{"compound": "WYN₃", "space_group": "C2/c, monoclinic", "system": "under an applied pressure of 2.5 GPa", "method": "HSE06 hybrid DFT", "calculated min. direct gap [eV]": 3.655}
{"compound": "PbSr₃S₄", "space_group": "P4/mmm, tetragonal", "system": "lattice fixed to that of Sr₃CaS₄", "method": "evGW0@r2SCAN", "calculated min. direct gap [eV]": 2.194}
{"compound": "Al4PAsBiSb", "space_group": "Pm", "method": "DFT (PBEsol)", "calculated min. direct gap [eV]": 0.233}
{"compound": "Ga2AlP3", "space_group": "Cm", "system": "-1% biaxial strain in the (010) plane", "method": "PBE0@PBE", "calculated min. direct gap [eV]": 2.852}